{"compound": "Sr4Pd3AuZn4", "space_group": "Pm", "method": "DFT-LDA", "remark": "doubtful: it includes the strain energy of another functional's geometry", "formation energy [eV per atom]": -0.5}
{"compound": "Mg3Ag3Zn2", "space_group": "Immm", "system": "(100) surface, 6.7 Å film", "method": "DFT (PBEsol)", "E_vac − EF [eV]": 3.5}
{"compound": "ScPS4", "system": "neutral missing S atom (site 4 of 4) in a sheet, 36-atom cell", "method": "r²SCAN+D3(BJ)-ATM", "computed largest spacing between adjacent energy levels near the Fermi level [eV]": 1.863, "computed energy of the lowest unoccupied state relative to the highest occupied state [eV]": 1.863}
{"compound": "Rb2LiAlH6(110) slab", "space_group": "Fm-3m, #225", "system": "11.3 Å film", "method": "DFT-LDA", "conduction band minimum below the vacuum level [eV]": 2.2}
{"compound": "La5NO2S4", "space_group": "C2/m, #12", "method": "M05", "computed band gap [eV]": 3.3}
{"compound": "IrRu3Cu2", "space_group": "P-3m1, #164", "method": "DFT-LDA", "remark": "doubtful: it includes the strain energy of another functional's geometry", "formation energy [eV per atom]": 0.2}
{"compound": "CrIrNi", "system": "(010) film, about 8 Å thick (on the ordered crystal's own axes), with V for the outermost Cr", "method": "HISS", "average DOS within approximately ±0.2 eV of the Fermi level [states/eV per atom]": 0.511}
{"compound": "GdPd2SiGe", "space_group": "Cmcm, #63", "method": "DFT (PBEsol)", "mean atomic volume [Å3/atom]": 17}
{"compound": "Mg3Pt3In2", "space_group": "P63/mcm", "method": "DFT (PBEsol)", "average DOS within approximately ±0.4 eV of the Fermi level [states/eV per atom]": 0.362}
{"compound": "ZrPtIn5", "space_group": "P4/mmm, #123", "system": "Cu-for-Pt substitution, 1 in 4", "method": "HSE06 hybrid DFT", "remark": "doubtful: it includes the strain energy of another functional's geometry", "energy of substitution [eV]": 1.9}
{"compound": "Ba3SeTe2", "space_group": "P-3m1, #164", "method": "HSE06 hybrid DFT", "effective mass of electrons [m_e]": 0.38}
{"compound": "Au2Ag8In", "space_group": "C2/m, #12", "method": "DFT (PBEsol)", "remark": "without LO-TO splitting", "highest-frequency Γ mode without LO–TO splitting [cm^-1]": 157}
{"compound": "PtS2", "space_group": "R-3m, #166", "system": "2D form, 2 layers", "method": "SCAN", "remark": "doubtful", "effective mass of electrons [m_e]": 0.52}
{"compound": "Hf3Ti5N8", "space_group": "R-3m, #166", "system": "O-for-N substitution (site 3 of 4), 4.17% O", "method": "r2SCAN meta-GGA", "average DOS within approximately ±0.4 eV of the Fermi level [states/eV per atom]": 0.374}
{"compound": "Sn2Te2Se", "space_group": "R-3m, #166", "system": "2D form, 2 layers", "method": "r2SCAN meta-GGA", "E_vac − EF [eV]": 4.8}
{"compound": "Mn2AlSi", "space_group": "P4/mmm", "system": "(110) surface, 8.1 Å film", "method": "HSE06 hybrid DFT", "remark": "doubtful", "E_vac − EF [eV]": 4.6}